Calculated properties

Calculations on a (110) film of NbVMn2 (about 10 Å thick, with Co for the outermost Mn) with PBEsol yield a mean density of states in a window of roughly ±0.2 eV centred on EF of 0.687 states/eV per atom.